| Crystal | System | Functional | Remark | log₁₀ of the barrier-crossing rate (s⁻¹ per free site) from the gas phase at 250 °C and 1 Torr | log₁₀ of the barrier-crossing rate (s⁻¹ per free site) from the gas phase at 600 °C and 1 Torr | log base 10 of the per-second reaction rate constant of the adsorbed species at 25 °C | log base 10 of the per-second reaction rate constant of the adsorbed species at 250 °C | log base 10 of the per-second reaction rate constant of the adsorbed species at 600 °C |
|---|---|---|---|---|---|---|---|---|
| hydroxylated (101) face of α-cristobalite (SiO$_{2}$) bearing 4.9 Q³ silanols per nm² | etch step (*O)3TiF + H2O(g) → (*O)2TiF(OH)···*OH (H2O adding across the Ti-O back bond; Ti in place of the reacting Si atom), 1.63 nm² cell | transition-state theory on r²SCAN+rVV10 | this method missed its lab check on barriers | 2.7 | 2.6 | 3.2 | 7.4 | 9.7 |